Calculated properties

r2SCAN meta-GGA run on Mg1 Pb1 S3 Sn1 (P3m1), Al at the Sn position, 1 out of 4 finished: substitution energy = -0.3 eV
HSE06 hybrid DFT run on Au3Ag4Sn2 (C2/m), (001) surface, 16.7 Å film (remark: doubtful) finished: density of states within about 0.2 eV of the Fermi level = 0.258 states/eV per atom